Calculated properties

Task: estimate the ωB97M-V/SMD//B3LYP-D4 with 12 explicit outer waters plus a DLPNO-CCSD(T) correction found without them result for the ligand-exchange equilibrium [Ga(H2O)6]³⁺ + C5H7O2⁻ ⇄ [Ga(C5H7O2)(H2O)4]²⁺ + 2 H2O in aqueous medium (ligand, in any protonation state: acetylacetonate) (remark: the same calculation in ωB97M-V/SMD missed its lab check; the method's mean absolute error on like measurements is 2.3 log units).
Answer: base-10 logarithm of the binding constant K at 25 °C 12.7